Computed values

LAK on r2SCAN geometries gives an O atom (bonded to 3 In and 1 Ga; 3.69 Å from the defect) at interstitial H (charge +1; as a hydroxyl; nearest metals Zn at 2.2 Å, In at 2.4 Å, In at 2.6 Å, Ga at 2.6 Å and In at 2.9 Å) in amorphous In-Ga-Zn oxide (In:Ga:Zn = 3:1:1) (remark: such values missed their lab check; a learned potential made the glass) a ¹⁷O NMR quadrupolar coupling parameter C_Q of 2.94 MHz.
hybrid DFT (HSE06) gives C_O with added H near the a-HfO2/a-InGaZnO4 interface (6.7 Å into the amorphous InGaZnO4 from interface 1) (remark: one site in one model; one charge is only metastable; the passivant doesn't stay bonded at the defect; includes a wider rearrangement of the stack; an unsure charge correction; its depth differs with its charge; this method missed its lab check) a +5/+4 CTL referenced to the VBM of amorphous InGaZnO4 of 3.66 eV.
r2SCAN ΔSCF on r2SCAN+rVV10 geometries gives a Cl atom (bonded to Al of the surface; one of 2 alike) of reacted SiCl2 (split into Si (on O) and 2 × Cl (on Al)) on clean α-Al2O3(0001) surface (coverage 0.73 per nm²) (remark: not checked against measurements; other products may be lower) a Cl 2p3/2 core-level shift (CLS) from the line of Cl bound to Si in gas-phase SiCl2 of -3.20 eV, an initial-state contribution to the chlorine 2p3/2 chemical shift from chlorine bonded to silicon in SiCl2 vapour of -2.56 eV and a final-state relaxation contribution to the Cl 2p3/2 chemical shift from chlorine bonded to silicon in the free SiCl2 molecule of -0.64 eV.
rev-vdW-DF2 predicts that the reaction HCOOH* → HCO* + OH* on Ru(0001) precovered with 3.1 Me-amd per nm² (1.59 nm² cell, Me-amd: N,N'-dimethylacetamidinate) (remark: this method missed its lab check on clean surfaces' barriers; any barrier to entering the layer is left out) has an apparent activation energy relative to the gas-phase reactant of 0.01 eV.
PBEsol ΔSCF on HSE06 geometries predicts that an O atom (bonded to 3 Al at 1.73 to 1.95 Å; 3.0 Å from the defect's centre; 3.1 Å into the amorphous Al2O3 from the interface) at an O vacancy with added Cl (charge +1; 2.1 Å into the amorphous Al2O3 from the interface) in a stack of bilayer of a-Al2O3 on top of a-InGaZnO4 (remark: atoms' shifts narrowly missed their lab check; one small model of the interface; includes a wider rearrangement of the stack) has a XPS binding-energy shift of O 1s from the same atom's defect-free value of 0.66 eV, an O 1s chemical shift due to initial-state effects, relative to the same atom in the defect-free system of 0.67 eV and a final-state component of the O 1s CLS vs. the same atom in the defect-free cell of -0.01 eV.
rev-vdW-DF2 predicts that the band of the symmetric Zn-O stretch of O bonded to Al and two Zn (one mode per cell) at the reacting site after the step AlMe2* → AlMe* + Me* (earlier: AlMe3 monomer dissociates at its bond to Me) on amorphous InGaZnO4 with no adsorbates (1.2 nm² cell) (remark: one small patch, and a learned potential made the glass; the product may have lower forms) has a bond length averaged over the stretching bonds of 1.944 Å.
G0W0 from r2SCAN + r2SCAN relaxation energies gives a Cd atom occupying a Ge lattice site (CdGe) in α-quartz germanium(IV) oxide (remark: not converged with the cell's size; an unsure finite-size correction; the carriers may be the host's own; a charge may not be stable; the host's gap may be too narrow; the carriers probably lie mostly on the host's atoms; not checked against measurements) a charge-state transition level (3+/4+) referenced to the VBM of 1.38 eV.
DFT (PBEsol) gives Ni migration by the vacancy mechanism in CaF2 (space group Fm-3m) (path: the lowest for long-range travel, on Ca's site, paired with a vacancy of Ca, charge -2) (remark: a rival form or path lies close; not checked against measurements) a ΔV_m (> 0 if the migration barrier rises under compression) of 11.5 Å3.
HSE06-D3(BJ) on r2SCAN+rVV10 geometries gives a bilayer of GaSe-type GaInTe2 (Te-Ga-In-Te from the bottom) midway between AbbA BaaB and AbbA CbbC stacking (sites lettered from the bottom, anions in capitals) (remark: not checked against measurements) a potential step (top vacuum minus bottom vacuum) of -223.3 mV.
DFT (PBEsol) predicts that random substitution of titanium by vanadium in orthorhombic titanium disilicide (TiSi2) (space group Fddd, orthorhombic) (11.9 per 100 lattice sites, or 36% of the Ti sites) has a minimum V–V nearest-neighbor distance of 3.10 Å, a minimum interatomic distance r_min for V-Ti pairs of 3.10 Å, a minimum interatomic distance r_min for V-Si pairs of 2.46 Å, a minimum Ti–Ti nearest-neighbor distance of 3.08 Å, a minimum interatomic distance r_min for Ti-Si pairs of 2.49 Å and a minimum Si–Si nearest-neighbor distance of 2.45 Å.
PBEsol on HSE06 geometries predicts that the Al-Zn pair (AlGa–ZnGa) in monoclinic gallium sesquioxide (charge 0, spin 1/2, on the Ga site with 4 O at a mean 1.84 Å and the Ga site with 6 O at a mean 2.00 Å, about C1 symmetry, nucleus: Ga with 4 O at 1.81 to 1.91 Å, 1.91 Å from the atom with the most spin) (remark: the isotropic part lacks core polarization) has a ⁶⁹Ga isotropic hyperfine coupling of -51.3 MHz and a ⁶⁹Ga anisotropic hyperfine parameter b (A∥ = a + 2b) of -1.15 MHz.
PBEsol ΔSCF on r2SCAN+rVV10 geometries predicts that an F atom (bonded to 2 Hf of the surface) of reacted SiF4 (split into F3Si (on Hf and O) and F (on Hf)) on clean (001) face of HfO2 in the monoclinic phase (coverage 0.95 per nm²) (remark: its lab check passed, but had no case like this; the surface is metastable, as it has a lower form; other products may be lower) has a binding energy E_b of the fluorine 1s level with respect to the vacuum level of the surface without adsorbates (calibrated to one measured line) of 690.59 eV.